(0001)-oriented wurtzite Al0.67Sc0.33N between shorted (111)-oriented platinum electrodes (8 cation planes thick, ordered alloy with zigzag chains of the rarer cation, fcc Pt strained to fit the film, abrupt single-domain model, with Ta in place of the metal of the electrode's first plane at its top interface, polarized away from the top interface, at the interface that the polarization points away from) was studied in r²SCAN+rVV10 (remark: not checked against measurements; an electrode reconstructed), where its areal density of contacts from the film's N to the electrode's Ta equals 25.3 per nm², its shortest length of contacts from the film's N to the electrode's Ta equals 2.27 Å, its mean length of contacts from the film's N to the electrode's Ta equals 2.37 Å, its areal density of contacts from the film's Al to the electrode's Ta equals 14.5 per nm², its shortest length of contacts from the film's Al to the electrode's Ta equals 2.71 Å and its mean length of contacts from the film's Al to the electrode's Ta equals 2.91 Å.